Computed values

DFT-r2SCAN run on orthorhombic BaCaGa4O8 (Imm2), (010) surface plane, outermost layer Ga2O3, subsurface Ga2O3, from the bulk band edges finished: conduction band minimum below the vacuum level = 3.21 eV
DFT-HSE06 run on KErTe2 (R-3m), (10-14) surface, ending in Te over KEr, from the bulk band edges (remark: 4f levels left out) finished: conduction band minimum below the vacuum level = 2.91 eV
DFT-r2SCAN run on trirutile Al2TeO6, (100) surface plane, outermost layer 3 O, subsurface Al2Te, from the bulk band edges finished: conduction band minimum below the vacuum level = 5.72 eV
DFT-HSE06 run on orthorhombic Ga2SnO4 (Ama2), (120) surface plane, outermost layer a half-occupied layer of O, subsurface O and Ga, from the bulk band edges finished: conduction band minimum below the vacuum level = 3.02 eV